Computed values

According to GGA-PBE, InNiO₃ in P6₃/mmc has a density of 6.426 g/cm³, a nearest-neighbor distance averaged over all atoms of 1.954 Å, an a of 3.374 Å, a c-axis lattice parameter of 11.61 Å and an average Ni-site bond length (5 nearest neighbors) of 1.918 Å.

At the GGA-PBE level, CuZn₂O₃ in P6₃mc shows a density of 5.495 g/cm³, a nearest-neighbor distance averaged over all atoms of 1.980 Å, an a of 3.259 Å and a c-axis lattice parameter of 15.92 Å.